Simulation summary

| Compound | Functional | Remark | Result |
|---|---|---|---|
| P63mc CdSe(10-10) on P42/mnm SnO2(110) | r²SCAN+rVV10 | - | work of separation per unit area 1.19 J/m²; minimum interfacial distance 2.18 angstrom; interface dipole -0.91 eV |
| P42/mnm IrO2(110) on Pbca ZnSb(001) | r²SCAN+rVV10 | this method failed a lab check: work of separation | work of separation per unit area 1.92 J/m² |
| interface of AlAs₁₋ₓSbₓ (x = 0.6875) with Hg₀.₃₇₅Zn₀.₆₂₅S₀.₂₅Se₀.₇₅ (substrate: InP(110)) | HSE06+SOC | - | band offset VBM(AlAs₀.₃₁₂₅Sb₀.₆₈₇₅) − VBM(Hg₀.₃₇₅Zn₀.₆₂₅S₀.₂₅Se₀.₇₅) 0.857 eV; calculated energy gap of AlAs₀.₃₁₂₅Sb₀.₆₈₇₅ 1.180 eV; calculated energy gap of Hg₀.₃₇₅Zn₀.₆₂₅S₀.₂₅Se₀.₇₅ 1.114 eV |
| Pna21 CdP2(100) on I41/a CaZnF4(001) | r²SCAN+rVV10 | - | work of separation per unit area 0.53 J/m²; minimum interfacial distance 2.50 angstrom; interface dipole 0.54 eV |
| HoAuSn(110) grown on BeO₂H₂(001) | r²SCAN+rVV10 with HSE06 band edges | 4f levels left out | band offset VBM(HoAuSn) − VBM(BeO₂H₂) 5.68 eV; band offset CBM(HoAuSn) − CBM(BeO₂H₂) -1.88 eV |
| PdTe(10-10)/FeCo(110) interface | r²SCAN+rVV10 | - | work of separation per unit area 2.02 J/m²; minimum interfacial distance 2.52 angstrom; ΔΦ (PdTe relative to FeCo) -0.04 eV |
| Pd₃Te₂(010)/ZnSiAs₂(100) interface | r²SCAN+rVV10 | - | minimum interfacial distance 2.31 angstrom; interface dipole 0.10 eV |
| interface of PbTiO₃ with BaTiO₃ (substrate: PbTiO₃(001)) | a dielectric-dependent hybrid+SOC | - | band offset VBM(PbTiO₃) − VBM(BaTiO₃) 0.841 eV; calculated energy gap of PbTiO₃ 2.467 eV; calculated energy gap of BaTiO₃ 3.198 eV |